DFT results

## amorphous HfO2 between TiN(001) electrodes with 5.2 more O per nm², Ti atom (bonded to 1 H at 1.78 Å and 6 N at 2.05 to 2.18 Å; bonded to the added H; 2.2 Å into the electrode from the electrode's outer plane) at interstitial H (3.2 Å into the electrode from the electrode's outer plane) in a stack
DFT (r2SCAN) results
remark: one small model of the interface; the stack has a lower, rebuilt form
Bader partial charge q of titanium (ground state): 1.85 e